DFT results

## LaScO3 (P21/m), (001) surface, 6.4 Å film
r2SCAN+rVV10 results
ionization potential (IP): 5.4 eV

## Ga4AlN3P2 (C2), (100) surface, 15.4 Å film
optB88-vdW results
ionization potential (IP): 5.5 eV

## CoCl3 (C2/m), two-dimensional (2D) nanosheet, 1 layer
DFT-HSE06 results
ionization potential (IP): 8.3 eV

## Mg3S2Se (Cc), (010) surface, 18.3 Å film
SCAN+rVV10 results
ionization potential (IP): 6.6 eV

## Co2Ge3O8 (C2/m), (100) surface, 14.3 Å film
DFT-r2SCAN results
ionization potential (IP): 4.8 eV

## ordered In2S1.5Se1.5 (C2), (100) surface, 4.9 Å film
DFT-PBEsol results
ionization potential (IP): 6.0 eV

## SrZn2As2, (100) film, about 8 Å thick (on the ordered crystal's own axes)
DFT (LDA) results
ionization potential (IP): 3.7 eV

## Fr2MgF4 (I4/mmm), (100) surface, 6.3 Å film
HISS results
ionization potential (IP): 7.6 eV

## Hf2CuIn (I4/mmm), (100) surface, 4.4 Å film
DFT-r2SCAN results
ionization potential (IP): 4.1 eV

## MgBeCd2Te4 (Cm), (010) surface, 11.0 Å film
r2SCAN+rVV10 results
ionization potential (IP): 5.6 eV

## Bi2Sb2Se3Te3 (P2/m), two-dimensional (2D) nanosheet, 2 layers
HSE06+D3 results
ionization potential (IP): 5.4 eV

## Cd2OS (Cmc21), (110) surface, 3.5 Å film
r2SCAN+SOC results
ionization potential (IP): 6.0 eV

## ordered AlAs0.6Sb0.4 (Cm), (010) surface, 4.2 Å film
DFT-HSE06 results
ionization potential (IP): 5.8 eV

## CrSeBr (P3m1), two-dimensional (2D) nanosheet, 2 layers
r2SCAN+rVV10 results
remark: doubtful
ionization potential (IP): 5.3 eV

## CaO2 (C2/c), (010) surface, 8.9 Å film
HISS results
ionization potential (IP): 4.9 eV

## AgPbAsS3 (P21/c), (001) surface, 3.6 Å film
DFT-PBEsol results
ionization potential (IP): 5.1 eV

## CsAuF6 (R-3m), (11-20) surface, 16.1 Å film
r2SCAN+rVV10 results
ionization potential (IP): 9.2 eV

## trirutile MgBi2O6, (001) surface, 4.9 Å film
HISS+SOC results
ionization potential (IP): 8.5 eV

## ScAsSe (Pnma), (001) surface, 4.5 Å film
r2SCAN+D3(BJ)-ATM results
ionization potential (IP): 5.6 eV

## CoC4N2H8O4 (C2/m), two-dimensional (2D) nanosheet, 1 layer
rVV10 results
ionization potential (IP): 4.8 eV

## CdBr2, Tl_Cd center in a sheet, 1 in 12
PBEsol+D3(BJ) results
ionization potential (IP): 5.8 eV

## WMoS2Te2 (P2/m), sheet, 2 layers
HISS results
ionization potential (IP): 6.4 eV

## MoBiO4 (Pnc2), (010) surface, 5.4 Å film
DFT-r2SCAN results
ionization potential (IP): 4.3 eV

## monoclinic ZrO2, (110) surface, 7.3 Å film
DFT-PBEsol results
ionization potential (IP): 6.1 eV

## NiRe2O8 (P-3m1), two-dimensional (2D) nanosheet, 1 layer
r2SCAN+rVV10 results
ionization potential (IP): 8.1 eV

## Sr3Si2As4 (C2/c), (001) surface, 12.4 Å film
DFT-HSE06 results
ionization potential (IP): 4.5 eV

## LaAuO (R-3m), (11-20) surface, 8.1 Å film
SCAN+rVV10 results
ionization potential (IP): 4.1 eV

## Sb2S3 (P21/c), sheet, 2 layers
rVV10 results
ionization potential (IP): 5.7 eV

## MgCdSSe (P3m1), (11-20) surface, 10.4 Å film
HSE12 results
ionization potential (IP): 7.0 eV

## NaMoF6 (Fm-3m), (001) surface, 8.4 Å film
DFT-HSE06 results
ionization potential (IP): 7.4 eV

## KLiO (Cmce), (001) surface, 6.4 Å film
WC results
ionization potential (IP): 3.4 eV

## KBr2 (C2/m), (010) surface, 4.9 Å film
DFT-HSE06 results
ionization potential (IP): 7.1 eV